- WVO4 (100) surface (space group Cmmm), 10.0 Å thick film: DFT (PBE) (remark: doubtful) maximum atom-resolved spin moment 1.409 μB
- NaRuO2 (space group R-3m): DFT (PBE) maximum atom-resolved spin moment 0.679 μB
- NiGa2S4 (space group P-3m1): PBE+D2 (remark: not the ground state) maximum atom-resolved spin moment 1.285 μB
- wolframite-type NiWO4 (001) surface, 9.7 Å thick film: PBE+U maximum atom-resolved spin moment 1.753 μB
- CdCl2-type CoCl2 (space group R-3m), sheet, 1 layer: r2SCAN+rVV10 maximum atom-resolved spin moment 2.626 μB
- CaIrO3 (space group Cmcm): DFT (PBE) (remark: doubtful) maximum atom-resolved spin moment 0.319 μB
- TiZr2NbO8 (space group Pmmm): DFT (PBEsol) maximum atom-resolved spin moment 0.261 μB
- MnSe (space group C2/m), ε_biaxial = +2%, strain plane (11-20): r2SCAN+rVV10 maximum atom-resolved spin moment 4.305 μB
- body-centered tetragonal Li3BN2, O_N center, substituted fraction x = 1/8: RPBE maximum atom-resolved spin moment 0.054 μB
- SrFe2As2 (101) surface (space group I4/mmm), 3.8 Å thick film: DFT-LDA maximum atom-resolved spin moment 2.025 μB
- Mn2PAsS6 (space group Cm), two-dimensional crystal, thickness 1 layer: r2SCAN meta-GGA maximum atom-resolved spin moment 3.584 μB
- InGaTe2 (space group I4/mcm), Sn substituting for Ga, 1 in 8: HSE06 hybrid DFT maximum atom-resolved spin moment 0.129 μB
- Ba2HfRuO6 (space group P4/mmm): HSE06 hybrid DFT (remark: not the ground state) maximum atom-resolved spin moment 1.553 μB
- ZnFe2O4 (space group I4_1/amd): PBEsol+U maximum atom-resolved spin moment 4.216 μB; vs observed: ZnFe2O4 (Fd-3m): ordered moment = 4 μB (for Fe, 4.2 K)
- CoC2N2S2 (space group C2/m), two-dimensional crystal, N = 2 layers: r2SCAN+rVV10 maximum atom-resolved spin moment 0.906 μB
- TiBrCl (space group P4/nmm), (100) surface, 11.5 Å film: DFT (PBE) maximum atom-resolved spin moment 1.478 μB